DFT results

Formula, Space group, Method, Reflectivity for light of wavelength 450 nm [%], Reflectivity for light of wavelength 550 nm [%], Reflectivity for light of wavelength 633 nm [%], Reflectivity for light of wavelength 650 nm [%]
La2Pd2Ge3, "Cmcm, orthorhombic", DFT (r2SCAN), 47, 49, 47, 46
Ru2GaB2, "I4/mmm, tetragonal", DFT (r2SCAN), 44, 44, 37, 36
Sr2LaTe3, P-3m1, r2SCAN+rVV10, 22, 13, 9, 11
RhGaSb, "F-43m, cubic", DFT (r2SCAN), 53, 50, 48, 49
Pt3CuSi5, "C2/c, monoclinic", DFT (r2SCAN), 37, 42, 49, 52
CaScAl, "P63/mmc, hexagonal", DFT (r2SCAN), 39, 57, 57, 58
Mn2Co2NiPtAl2, "P-4m2, tetragonal", DFT (r2SCAN), 43, 50, 46, 44
MgAu5Ge, "P4/mmm, tetragonal", DFT (r2SCAN), 63, 75, 80, 81